Calculated properties

Compound & System & Method & Remark & Result \\
\hline
Ru (0001), bare & reaction Hf(NO3)4 → HfN4O11* + O* (in which further bonds part too), surface cell area 1.01 nm², p = 10 Pa & transition-state theory on r2SCAN+rVV10 & this method missed its lab check on sticking probabilities; an upper limit; no saddle was found & log10 of the reaction probability per collision (250 °C) 0.0 \\
bare W(110) & reaction Mo(C6H6)2 → C12H11Mo* + H* (by C-H scission) at a full inhibitor layer of acetylacetone (enol) (bound by Hacac → C5H7O2* + ½ H2; 2.7 per nm²), less one molecule per cell,, 1.48 nm² cell, gas at 10 Pa & transition-state theory on r2SCAN+rVV10 & not checked against measurements; a spectator ligand has slipped on or left its metal; a structure isn't fully relaxed; other bonds change too; with estimated vibrations & log10 of the reaction probability per collision (250 °C) 0.0 \\
gas-phase reaction of RhCl(CO)₂ with SiH₄ giving the oxidative-addition product RhH(SiH₃)Cl(CO)₂ & - & transition-state theory with Eckart tunneling on ωB97M-V//ωB97X-D3(BJ) & this method missed its lab check on rates; in ωB97M-V at 300 °C it's limited by collisions, so only an upper bound; a lower saddle may exist; overstated, as the saddle lies below the reactants; may be far slower at low pressure & log10 of the reaction probability per collision (100 °C, high-pressure limit) 0.0; log10 of the reaction probability per collision (200 °C, high-pressure limit) 0.0; log10 of the reaction probability per collision (300 °C, high-pressure limit) 0.0; log10 of the reaction probability per collision (400 °C, high-pressure limit) -0.1 \\
bare (100) face of TiN & reaction [C5H9O2]* + Ru(EtCp)2 → EtCp* + [C5H9O2]Ru(EtCp)* (Ru(EtCp)2 = bis(ethylcyclopentadienyl)ruthenium) at a full inhibitor layer of pivalic acid (bound by tBuCOOH → C5H9O2* + ½ H2; 3.9 per nm²), less one molecule per cell,, surface cell area 1.78 nm², p = 10 Pa & transition-state theory on rev-vdW-DF2//r2SCAN+rVV10 & not checked against measurements; a lower path may exist; a structure isn't fully relaxed; from a constrained structure, not a true saddle; with estimated vibrations & log10 of the reaction probability per collision (250 °C) -72.6 \\
bimolecular gas-phase abstraction [Cu(dmap)2] + H → [Cu(CH₃N(CH₃)CHCH(CH₃)O)(dmap)] + H₂ & dmap: 1-dimethylamino-2-propoxide & transition-state theory with Eckart tunneling on ωB97M-V//ωB97X-D3(BJ) & not checked against measurements & log10 of the reaction probability per collision (100 °C, high-pressure limit) -6.0; log10 of the reaction probability per collision (200 °C, high-pressure limit) -5.2; log10 of the reaction probability per collision (300 °C, high-pressure limit) -4.7; log10 of the reaction probability per collision (400 °C, high-pressure limit) -4.3 \\
the gas-phase protolysis WH2Cp2 + N2H4 → WH(NH2NH)Cp2 + H2 & - & transition-state theory with Eckart tunneling on ωB97M-V//ωB97X-D3(BJ) & this method missed its lab check on rates & log10 of the reaction probability per collision (100 °C, high-pressure limit) -40.7; log10 of the reaction probability per collision (200 °C, high-pressure limit) -33.1; log10 of the reaction probability per collision (300 °C, high-pressure limit) -28.2; log10 of the reaction probability per collision (400 °C, high-pressure limit) -24.6 \\
gas-phase ligand exchange MoO2(acac)2 + AlH3 → MoH(O)2(acac) + AlH2(acac) & acac: acetylacetonate & transition-state theory with Eckart tunneling on ωB97M-V//ωB97X-D3(BJ) & not checked against measurements; in ωB97M-V at 300 °C it's limited by collisions, so only an upper bound; overstated, as the saddle lies below the reactants; a second search found a slower path, over a saddle & log10 of the reaction probability per collision (100 °C, high-pressure limit) 0.0; log10 of the reaction probability per collision (200 °C, high-pressure limit) 0.0; log10 of the reaction probability per collision (300 °C, high-pressure limit) -0.1; log10 of the reaction probability per collision (400 °C, high-pressure limit) -0.6 \\
amorphous Si₃N₄ surface with 4.3 NH₂ nm⁻² and 4.3 NH nm⁻² & reaction N-H* + PCl3 → N-PCl2* + HCl, surface cell area 1.16 nm², p = 10 Pa & transition-state theory on optB88-vdW//r2SCAN+rVV10 & r2SCAN+rVV10 missed its lab check on sticking probabilities; its edge-sharing tetrahedra may be unusually reactive; one patch of a glass that a learned potential made; the slab has a lower form & log10 of the reaction probability per collision (250 °C) 0.0 \\
gas-phase reaction of Co(CH₂CHCH₂)(CO)₂ with SiH₂Cl₂ giving the oxidative-addition product Co(CH₂CHCH₂)(SiH₂Cl)Cl(CO)₂ & - & transition-state theory with Eckart tunneling on ωB97M-V//ωB97X-D3(BJ) & this method missed its lab check on rates; may be far slower at low pressure & log10 of the reaction probability per collision (100 °C, high-pressure limit) -14.0; log10 of the reaction probability per collision (200 °C, high-pressure limit) -12.4; log10 of the reaction probability per collision (300 °C, high-pressure limit) -11.3; log10 of the reaction probability per collision (400 °C, high-pressure limit) -10.6 \\
protonolysis reaction SiH₂Cl₂(g) + N₂H₄(g) → SiHCl₂NHNH₂(g) + H₂(g) & - & transition-state theory with Eckart tunneling on ωB97M-V//ωB97X-D3(BJ) & this method missed its lab check on rates & log10 of the reaction probability per collision (100 °C, high-pressure limit) -22.4; log10 of the reaction probability per collision (200 °C, high-pressure limit) -18.9; log10 of the reaction probability per collision (300 °C, high-pressure limit) -16.5; log10 of the reaction probability per collision (400 °C, high-pressure limit) -14.8 \\
vapor-phase conversion of BBr₃ and Al(CH₃)₃ into BBr₂CH₃ and Al(CH₃)₂Br by exchange of ligands & - & transition-state theory with Eckart tunneling on ωB97M-V//ωB97X-D3(BJ) & not checked against measurements; overstated, as the saddle lies below the reactants & log10 of the reaction probability per collision (100 °C, high-pressure limit) -6.1; log10 of the reaction probability per collision (200 °C, high-pressure limit) -6.0; log10 of the reaction probability per collision (300 °C, high-pressure limit) -5.8; log10 of the reaction probability per collision (400 °C, high-pressure limit) -5.7 \\
gas-phase reaction of Ru(CH₂CHCHCH₂)(CO)₂ with SiH₂Cl₂ giving the oxidative-addition product Ru(CH₂CHCHCH₂)(SiH₂Cl)Cl(CO)₂ & - & transition-state theory with Eckart tunneling on ωB97M-V//ωB97X-D3(BJ) & this method missed its lab check on rates; overstated, as the saddle lies below the reactants; may be far slower at low pressure & log10 of the reaction probability per collision (100 °C, high-pressure limit) -4.9; log10 of the reaction probability per collision (200 °C, high-pressure limit) -5.3; log10 of the reaction probability per collision (300 °C, high-pressure limit) -5.5; log10 of the reaction probability per collision (400 °C, high-pressure limit) -5.7 \\
gas-phase ligand exchange Ta((CH3)3CN)(N(CH3)2)3 + AlH3 → TaH((CH3)3CN)(N(CH3)2)2 + AlH2(N(CH3)2) & - & transition-state theory with Eckart tunneling on ωB97M-V//ωB97X-D3(BJ) & not checked against measurements; in ωB97M-V at 300 °C it's limited by collisions, so only an upper bound; overstated, as the saddle lies below the reactants; the pair may be trapped as a complex & log10 of the reaction probability per collision (100 °C, high-pressure limit) 0.0; log10 of the reaction probability per collision (200 °C, high-pressure limit) 0.0; log10 of the reaction probability per collision (300 °C, high-pressure limit) 0.0; log10 of the reaction probability per collision (400 °C, high-pressure limit) 0.0 \\
bare (110) face of NiAl & reaction MoCl5 → MoCl4* + Cl*, surface cell area 0.92 nm², p = 10 Pa & transition-state theory on rev-vdW-DF2//r2SCAN+rVV10 & this method missed its lab check on sticking probabilities; a higher saddle may lie on the way; an upper limit; no saddle was found & log10 of the reaction probability per collision (250 °C) 0.0 \\
gas-phase reaction MoCl5 + Si(OH)(OSiH3)3 → Mo(OH)Cl4 + SiCl(OSiH3)3 & second reactant: a molecular model of a lone silanol; surface modeled: silica & transition-state theory with Eckart tunneling on ωB97M-V//ωB97X-D3(BJ) & not checked against measurements & log10 of the reaction probability per collision (100 °C, high-pressure limit) -13.8; log10 of the reaction probability per collision (200 °C, high-pressure limit) -12.7; log10 of the reaction probability per collision (300 °C, high-pressure limit) -11.9; log10 of the reaction probability per collision (400 °C, high-pressure limit) -11.4 \\
oxidative addition reaction Rh(Me-amd)(CO)(g) + NH₃(g) → RhH(Me-amd)(NH₂)(CO)(g) & Me-amd: N,N'-dimethylacetamidinate & transition-state theory with Eckart tunneling on ωB97M-V//ωB97X-D3(BJ) & this method missed its lab check on rates; may be far slower at low pressure; the pair may be trapped as a complex & log10 of the reaction probability per collision (100 °C, high-pressure limit) -6.4; log10 of the reaction probability per collision (200 °C, high-pressure limit) -6.1; log10 of the reaction probability per collision (300 °C, high-pressure limit) -5.8; log10 of the reaction probability per collision (400 °C, high-pressure limit) -5.6 \\